First-principles data

| Crystal | Symmetry | Functional | Computed electronic band gap [eV] |
|---|---|---|---|
| monoclinic TaZrLaN3 | #11 | r2SCAN | 0.0 |
| monoclinic C12H16O3S | #4 | HSE06 | 4.9 |
| C12H7F4I2NO | P-1 | HSE06 | 4.0 |
| monoclinic Rh4La4O11 | #6 | HSE06 | 0.5 |
| monoclinic Al4Pt2La3 | #12 | r2SCAN | 0.0 |
| CrTa3Se8 | P-6m2 | HSE06 | 0.0 |
| rhombohedral Cs3KO6 | #167 | r2SCAN | 0.0 |
| tetragonal GaIn5Mg | #123 | r2SCAN | 0.0 |
| monoclinic NpCoKS3 | #11 | HSE06 | 0.0 |
| orthorhombic CoNi2Rb2S4 | #69 | HSE06 | 2.2 |
| cubic IrNiTiMg | #216 | r2SCAN | 0.0 |
| BaZnS2 | Pnma | HSE06 | 2.8 |
| cubic BeCd3Se4 | #215 | HSE06 | 2.1 |
| orthorhombic LaBa2GeSe5 | #36 | HSE06 | 0.0 |
| CIPS (copper indium phosphorus sulfide) | - | HSE06 | 2.7 |
| tetragonal AuCuCs2Br2Cl4 | #139 | HSE06 | 0.9 |